First-principles data

Formula; Symmetry; System; Functional; Remark; Result
HgMgO2; R-3m; ε_[0001] = +1.2%, uniaxial; vdW-DF-C09; -; "energy relative to the unstrained structure 2.186 meV/atom; uniaxial normal stress (compression negative) 4.374 GPa"
GaIr2Mg; Fm-3m; -; HSE12; -; mean atomic volume 13.9 Å3/atom
LiZrCu4; F-43m; +4.5% shear strain between [110] and [001]; PBEsol; without LO-TO splitting; highest-frequency Γ mode without LO–TO splitting 380 1/cm
Al2NP; P3m1; -; PBEsol; -; formation energy per atom -0.73 eV/atom
TiSiC2; R3m; -1% biaxial strain in the (0001) plane; r2SCAN; without LO-TO splitting; highest-frequency Γ mode without LO–TO splitting 836 1/cm
NaBC; P63/mmc; +3% biaxial strain in the (0001) plane; r²SCAN+D3(BJ)-ATM; -; "energy relative to the unstrained structure 28.68 meV/atom; average in-plane normal stress (+ tensile, − compressive) 15.33 GPa"
In2CdGeSbAs3; Cm; ε_[010] = -0.75%, uniaxial; r2SCAN; without LO-TO splitting; highest-frequency Γ mode without LO–TO splitting 250 1/cm
CoCu2Ba2O2Se2; I4/mmm; -; PBEsol; -; lowest Γ-point phonon frequency excluding acoustic modes (imaginary reported as negative) 60.98 1/cm